First-principles data

With PBE+D3, we obtain for La$_{2}$S$_{2}$Te in I4/mmm, #139 (at a pressure of 6 GPa) a harmonic mean of the directional hole effective masses of 0.320 mₑ.
Calculations on NaLiCl2 in Amm2 with PBE+D4 (remark: doubtful) yield a harmonic mean of the directional hole effective masses of 1.651 mₑ.